Simulation summary

Formula	Space group	Theory	Net magnetic moment [μB per atom]
Ni₂TiAl	P6₃/mmc, #194	DFT (r2SCAN)	0.00
ZnAl2O4 spinel	Fd-3m	r2SCAN+rVV10	0.00